crystal, space group, case, functional, remark, result
anatase TiO2(101) with 3.4 HCl per nm² adsorbed on the clean surface, -, 1.16 nm² surface cell, HSE06//r²SCAN+rVV10, -, "shift of the vacuum level from the unmodified surface, relative to the potential deep in the slab 0.73 eV"
In-Zn-O in the amorphous phase (In:Zn at. ratio 1:3), -, "Zn atom (bonded to 4 O at 1.92 to 2.04 Å), defect-free, melt-quenched sample 3", r2SCAN, such values missed their lab check; a learned potential made the glass, C_Q(⁶⁷Zn) 25.1 MHz; asymmetry parameter η of the electric field gradient tensor 0.57
"hydroxylated α-Al2O3(0001), with 15.3 bridging OH per nm², after replacing 10.2 OH per nm² by Br", -, "removal of one surface atom as AlBr3(g), 1.37 nm² cell", rev-vdW-DF2//r²SCAN+rVV10, "not checked against measurements; a rebuilt layer, which a real surface needn't reach; an upper bound", "lowest removal energy found among the sites, with any ligands supplied by the surface 1.01 eV"
ruthenium silicide (RuSi), "Pm-3m, no. 221", "free-standing 0.41 nm thick (110) film, 2-layer slab", r2SCAN, this method missed its lab check on elements' work functions, WF 4.76 eV
amorphous In-Ga oxide (In:Ga = 2:1), -, "O atom (bonded to 2 In and 1 Ga; 3.44 Å from the defect) at interstitial H (charge -1; as a hydroxyl; nearest metals In at 2.4 Å, In at 2.5 Å, In at 2.6 Å, Ga at 2.8 Å and In at 3.1 Å)", r2SCAN, "not checked against measurements; a learned potential made the glass; the structure isn't a minimum in HSE06; it may ionize in a larger cell; metals trap two of the electrons, and in HSE06 such forms are almost never as stable as charge +1; without the cell's charged background, about 0.2 eV higher per unit of positive charge; with the core hole its sign may differ", initial-state chemical shift of the O 1s binding energy from its mean in the defect-free film -0.67 eV; initial-state oxygen 1s core-electron binding energy minus that of the same atom without the defect -0.04 eV
Al7BN8, "Cm, no. 8", "Al-site C, at the 4b lattice site of an ordered alloy, with 4 nitrogen neighbours averaging 1.90 Å from the site, grown to favour this defect most, with carbon at a chemical potential of 0 eV and aluminum at -2.23 eV, taking the pure elements as zero", r²SCAN with HSE06 band edges, the host itself is unstable; the chemical potentials are unsure; not checked against measurements, formation energy E_f of the defect with charge +1 for a Fermi level at the top of the valence band 0.96 eV; formation energy E_f of the defect with charge -1 for a Fermi level at the top of the valence band 7.97 eV; E_form (E_F at midgap) 3.51 eV
reaction Ru(cod)(CO)* → Ru(CO)* + cod* on Ru(0001), -, "cod: 1,5-cyclooctadiene", optB88-vdW//rev-vdW-DF2, this method puts whole depositions too far uphill, "reaction energy relative to isolated adsorbed species, without coadsorbate interactions 0.48 eV"
an isolated pair of neutral Zn and Ag atoms, -, "lowest electronic state found, head-on collision, by centre-of-mass energy", scalar-relativistic ωB97M-V, not checked against measurements, apsis of the collision at 1000 eV 0.619 Å; apsis of the collision at 3000 eV 0.4484 Å
amorphous InGaZnO_x (In/Ga/Zn molar ratio 2/2/1), -, "O atom (of a hydroxyl; neighbours Ga at 1.86 Å (which has 4 O), In at 2.31 Å (6 O), Zn at 2.39 Å (5 O); H at 0.973 Å; 0.97 Å from the defect) at interstitial H (charge +1; as a hydroxyl; nearest metals Ga at 2.4 Å, In at 2.5 Å, Zn at 2.8 Å, Ga at 2.9 Å and In at 3.4 Å)", r²SCAN with a full core hole, such values missed their lab check; a learned potential made the glass, O K-edge NEXAFS onset shift referenced to the same atom without the defect 2.09 eV; centre-of-gravity shift of the O K-edge absorption spectrum with respect to the same atom in the defect-free cell 0.81 eV
Co-decorated Σ7(321)/[-111] STGB in bcc-W, -, "dopant on W site, 2.66 dopant atoms/nm²", PBEsol + Landauer transport, the same calculation in r2SCAN missed its lab check on pure metals' clean boundaries; the functionals differ widely on the added resistance; what a magnetic solute adds depends strongly on the functional; the functionals differ on the solute's moment; may not be converged; its magnetic state is unsure, specific resistance of the spin-up channel 2.69 fΩ m²; RA_↓ 2.69 fΩ m²
gaseous AsCl2(NEtMe)⁻, -, "doublet, anion of: dichloro(ethylmethylamino)arsine", ωB97X-D3(BJ), -, q_Hirshfeld(As) 0.17 e; lowest Hirshfeld partial charge on any Cl atom -0.48 e; most positive chlorine Hirshfeld atomic charge -0.45 e; Hirshfeld charge on the NEtMe ligand -0.24 e; unpaired spin population on arsenic from Hirshfeld analysis 0.75; minimum Hirshfeld spin population on any Cl atom 0.05
amorphous InGaZnO_x (In/Ga/Zn molar ratio 3/1/2), -, "O atom (bonded to 2 In and 1 Ga; 3.37 Å from the defect) at interstitial H (charge -1; as a hydroxyl; nearest metals In at 2.4 Å, In at 2.5 Å, Ga at 2.6 Å, Zn at 2.7 Å and Zn at 2.8 Å)", r2SCAN, "not checked against measurements; a learned potential made the glass; metals trap two of the electrons, and in HSE06 such forms are almost never as stable as charge +1; without the cell's charged background, about 0.2 eV higher per unit of positive charge; with the core hole its sign may differ", initial-state chemical shift of the O 1s binding energy from its mean in the defect-free film 0.15 eV; initial-state oxygen 1s core-electron binding energy minus that of the same atom without the defect -0.31 eV
cleavage of the HfBr2–Br bond in gas-phase HfBr3, -, -, B2GP-PLYP-D3(BJ)//ωB97X-D3(BJ), not checked against measurements, dissociation energy at 0 K 4.56 eV
cubic Y2O3, Ia-3, "Pt on Y's site, on the 24d site with 6 O neighbours at a mean 2.28 Å", r²SCAN with HSE06 band edges, "spin-orbit coupling matters here, and is left out; less sure for a partly filled d or f shell; the host's gap may be too narrow", (1+/2+) level relative to the valence band maximum 1.20 eV; (1+/2+) level's depth below the conduction band minimum 4.45 eV; (3-/1-) level relative to the valence band maximum 3.84 eV; (3-/1-) level's depth below the conduction band minimum 1.81 eV
cobalt silicide (CoSi), "P213, no. 198", "free-standing 1.1 nm thick (100) film, 20-atomic-layer slab, both sides Co/Si-terminated and cleaved 0.87 Å above the next Co/Si plane, top side covered by an ordered O overlayer (5.2 atoms nm⁻²), at 300 K, current parallel to the less conductive in-plane <100> axis", PBEsol on rescaled r²SCAN geometries, not checked against measurements, Sharvin conductance per unit width with E_F shifted by -0.2 eV 3.66 G₀/nm; Sharvin conductance per unit width with E_F shifted by -0.1 eV 2.48 G₀/nm; Sharvin conductance per unit width with E_F shifted by +0.1 eV 3.76 G₀/nm; Sharvin conductance per unit width with E_F shifted by +0.2 eV 2.79 G₀/nm
reactant complex of the gas-phase abstraction Al(CH3CH(CH3)O)(CH3)2 + OH → Al(CH3C(CH3)O)(CH3)2 + H2O, -, total electron spin 1/2, ωB97M-V//ωB97X-D3(BJ), not checked against measurements, "H(298 K) − ΣH(free reactants, 298 K) -211.9 kJ mol⁻¹"
amorphous La2Si2O7, -, "reaction La-O + HF → La-F + H-O of one molecule with one La-O bond, at one 2.46 Å bond picked as typical, with the attacked La bonded to 6 O, and the leaving O to 1 Si and 2 La at angles of 120° and 132° to the bond, before the molecule comes", r²SCAN+rVV10, a learned potential made the glass, QTAIM charge of the attacked La center 2.26 e; Bader charge q(O) of the leaving atom -1.54 e
Au at an Ta site in a-TaC, -, averaged over sites, RPBE on r²SCAN geometries, not checked against measurements; a learned potential made the glass; some hops differ from the host atom's; some hops don't start from their lowest state; sites were chosen for an easy hop of the host's atom, attractive interaction energy with a neighbouring Ta vacancy (negative if repulsive) 0.73 eV
Ca/O co-substituted zinc-blende Al0.67Sc0.33N with cation-site Ca and anion-site O fractions of 2.08% and 2.08% respectively, -, "unstressed, disorder represented by a single Al31Sc16CaN47O quasirandom cell", HSE06 on r²SCAN+rVV10 geometries, not checked against measurements, energy referenced to the wurtzite polymorph 118.1 meV per formula unit
a Ge dangling bond (backed by two Si and one Ge) near the interface of SiO2 on relaxed Si0.75Ge0.25(001), -, 1.4 Å into the Si0.75Ge0.25 from interface 1, HSE06, one site in one model; this method failed its lab check on Si and SiC, defect transition level (+1/0) above E_V of Si0.75Ge0.25 0.16 eV; defect transition level (0/-1) above E_V of Si0.75Ge0.25 0.79 eV
MoCl5 adsorbed on amorphous HfO2 with 6.7 OH per nm², -, "coverage 0.84 per nm², intact", rev-vdW-DF2//r²SCAN+rVV10, "not checked against measurements; one small patch, and a learned potential made the glass; a bond of the surface opens", "adsorption energy, defined as E(adsorbate/surface) − E(surface) − E(free adsorbate) -2.41 eV"
indium gallium zinc oxide (InGaZnO4), "P2/m, no. 10", "Li–F defect pair (Li_{Zn}–F_{O}), Ga and Zn ordered in rows, charge +2, spin 1, on the O site with 3 In and 1 Zn at a mean 2.12 Å, about C1 symmetry, nucleus: Ga with 5 O at 1.85 to 2.09 Å, 1.97 Å from the atom with the most spin, mean of 2 alike", HSE06, -, nuclear quadrupole coupling constant (NQCC) of gallium-69 22.3 MHz; η_Q 0.71; spin density integrated over the atom's Voronoi cell -0.011 electrons; s-orbital spin population in the atom's PAW sphere -0.004 electrons; integrated p spin density inside the atomic PAW sphere -0.009 electrons; N_d↑ − N_d↓ in the atom's PAW sphere -0.001 electrons
β-Si3N4, -, "C interstitial, charge -1, spin 1/2, about Cs symmetry, nucleus: N with 3 Si at 1.69 to 1.78 Å, 2.48 Å from the atom with the most spin, mean of 2 alike", DD-PBE0 on HSE06 geometries, -, ¹⁴N isotropic hyperfine coupling constant 1.84 MHz; axial part b of the ¹⁴N hyperfine interaction (A∥ = a_iso + 2b) 2.03 MHz; e²Qq/h (¹⁴N) -2.18 MHz; spin density integrated over the atom's Voronoi cell 0.032 electrons
boron–rubidium neutral-atom pair in isolation, -, "lowest-lying state found, unrestricted orbitals", scalar-relativistic r²SCAN, -, N_α − N_β at R = 0.125 Å 4; N_α − N_β at R = 0.15 Å 4; N_α − N_β at R = 0.2 Å 4; N_α − N_β at R = 0.25 Å 4; N_α − N_β at R = 0.3 Å 2; N_α − N_β at R = 0.35 Å 2